DFT results

We ran optB88-vdW//rev-vdW-DF2 on the reaction chd* → cyclo[CH2CHCHCHCHCH]* + H* on Mo(110) precovered with 1.7 PhEt per nm² (1.75 nm² cell, PhEt: ethylbenzene, chd: 1,3-cyclohexadiene) (remark: the same calculation in rev-vdW-DF2 missed its lab check on clean surfaces' barriers; the layer rearranges into a higher form than its reference, and a lower one may exist; the search may have missed a lower arrangement of the layer) and found that its Ea from the adsorbed reactant is 0.32 eV.
When the fragmentation of surface-bound Si3H8 into SiH3SiH2 and SiH3 adsorbates on Si-terminated Mo3Si(110) after preadsorption of 8.9 × 10¹⁴ Cl atoms/cm² (cell cross-section 1.35 nm^2) is calculated with r²SCAN+rVV10//rev-vdW-DF2 (remark: the same calculation in rev-vdW-DF2 missed its lab check on clean surfaces' barriers; the layer rearranges into a higher form than its reference, and a lower one may exist; DFT didn't follow the whole path), the Ea from the adsorbed reactant is 2.42 eV, the reverse activation energy relative to the separately adsorbed products is 0.90 eV and the ETS relative to the gas-phase reactant is 1.97 eV.
When the dissociation of adsorbed CH3C(CH3)O into adsorbed CH3C(CH2)O and H on W(110) is calculated with optB88-vdW//rev-vdW-DF2 (remark: the same calculation in rev-vdW-DF2 missed its lab check), the Ea from the adsorbed reactant is 0.57 eV and the ETS relative to the gas-phase reactant is -1.40 eV.
We ran RPBE//rev-vdW-DF2 on the reaction Rh(acac)(cod)* → Rh(acac)* + cod* on Rh(211) precovered with 7.9 O per nm² (1.78 nm² cell, acac: acetylacetonate, cod: 1,5-cyclooctadiene) (remark: the surface itself rearranges; DFT didn't follow the whole path; the reactant is unbound in this method, so this means little) and found that its Ea from the adsorbed reactant is 1.46 eV.
When dissociation of adsorbed SiH2I2 into SiHI2* and H* on Ni-terminated δ-Ni2Si(100) (lattice parameters b < a < c) bearing 13.4 Si atoms per nm² (cell cross-section 1.05 nm^2) is calculated with r²SCAN+rVV10//rev-vdW-DF2 (remark: the same calculation in rev-vdW-DF2 missed its lab check on clean surfaces' barriers; the surface itself rearranges), the Ea from the adsorbed reactant is 0.34 eV, the reverse activation energy relative to the separately adsorbed products is 2.28 eV and the ETS relative to the gas-phase reactant is -0.30 eV.
We ran r²SCAN+rVV10//rev-vdW-DF2 on the MoI4* → MoI3* + I* step on Si-terminated t-MoSi2(112) at a CH3 precoverage of 6.5 nm⁻² (cell cross-section 1.24 nm^2) (remark: the same calculation in rev-vdW-DF2 missed its lab check on clean surfaces' barriers; the surface itself rearranges; the layer has a lower arrangement that the search missed; the barrier may be far too high, as the path may not begin at the reactant's lowest pose; the layer rearranges into a higher form than its reference, and a lower one may exist; close to its periodic image, so may depend on the cell's size; may include a further rebuilding of the surface; getting through the layer probably has a higher barrier) and found that its Ea from the adsorbed reactant is 1.14 eV.
When the reaction Al(EtCp)I* → AlI* + (EtCp)* on Al-terminated NiAl(100) is calculated with RPBE//rev-vdW-DF2 (remark: an adsorbate's ring lies on the surface, and has nearly left its metal; the barrier may be far too high, as the path may not begin at the reactant's lowest pose), the Ea from the adsorbed reactant is 0.23 eV.
We ran r²SCAN+rVV10//rev-vdW-DF2 on AlBrCl* → AlCl* + Br* over the clean Al-terminated D023-ZrAl3(110) surface (remark: the same calculation in rev-vdW-DF2 missed its lab check) and found that its Ea from the adsorbed reactant is 0.22 eV.
When the reaction Cu(CF3C(O)CC(CF3)O)(vtms)* → Cu(vtms)* + CF3C(O)CC(CF3)O* on Al/Cu-terminated η2-CuAl(001) (axes b < c < a) (vtms: vinyltrimethylsilane, SiC5H12) is calculated with RPBE//rev-vdW-DF2, the Ea from the adsorbed reactant is 0.16 eV.
When the reaction SiH3CH3* → SiH2CH3* + H* on Si-terminated NiSi2(111) precovered with 5.2 CH2CHCH2 per nm² (1.15 nm² cell) is calculated with RPBE//rev-vdW-DF2 (remark: the surface itself rearranges; the layer has a lower arrangement that the search missed; the search may have missed a lower arrangement of the layer; the reactant is unbound in this method, so this means little), the Ea from the adsorbed reactant is 2.18 eV.
When cyclo[CH(SiCl)CHCHCHCH]* → Cp(ads) + SiCl* on the Si/Ti-terminated (0001) surface of Ti5Si3 is calculated with r²SCAN+rVV10//rev-vdW-DF2 (remark: the same calculation in rev-vdW-DF2 missed its lab check; run without spin, with rev-vdW-DF2's change with spin added; the program warned about an electronic state; only an estimate, as no saddle converged), the Ea from the adsorbed reactant is 0.16 eV.
When the reaction Ru(EtCp)2* → Ru(EtCp)* + (EtCp)* on Al/Ru-terminated RuAl(110) is calculated with r²SCAN+rVV10//rev-vdW-DF2 (remark: the same calculation in rev-vdW-DF2 missed its lab check; the saddle is mainly another motion than the bond's breaking; the slab's lower magnetic state isn't used), the Ea from the adsorbed reactant is 1.97 eV and the ETS relative to the gas-phase reactant is 0.46 eV.
When SiI2N(CH3)2(ads) → N(CH3)2(ads) + SiI2(ads) on Mo5Si3(110) with Si termination is calculated with optB88-vdW//rev-vdW-DF2 (remark: the same calculation in rev-vdW-DF2 missed its lab check), the Ea from the adsorbed reactant is 0.51 eV.
When Hf(HI)(NH)I3* dissociation into Hf(NH)I3* and HI* on the Hf/N-terminated HfN(100) surface is calculated with RPBE//rev-vdW-DF2 (remark: freeing the products takes more than this barrier; a reactant or product has no intact minimum), the Ea from the adsorbed reactant is 0.02 eV.
We ran r²SCAN+rVV10//rev-vdW-DF2 on the reaction Ru(C6H6)(chd)* → Ru(chd)* + C6H6* on Ru(10-15) precovered with 11.8 H per nm² (1.69 nm² cell, chd: 1,3-cyclohexadiene) (remark: the same calculation in rev-vdW-DF2 missed its lab check on clean surfaces' barriers; an adsorbate's ring lies on the surface, and has nearly left its metal) and found that its Ea from the adsorbed reactant is 0.48 eV.
When the reaction Hf(CH3)(Cp)* → Hf(Cp)* + CH3* on Si-terminated HfSi(210) (axes b < c < a) is calculated with r²SCAN+rVV10//rev-vdW-DF2 (remark: the same calculation in rev-vdW-DF2 missed its lab check), the Ea from the adsorbed reactant is 1.60 eV.